First-principles data

Ba2TeBr2 (R-3m)
functional: MACE-MPA-0+D3(BJ) (machine-learned potential)
frequency of the highest optical mode at Γ in the computed cell: 127.4 cm^-1